Ti6Pb2O (space group P-3m1), Mn substituting for Pb, 1 in 6; TM (remark: doubtful: it includes the strain energy of another functional's geometry); substitution energy: 0.9 eV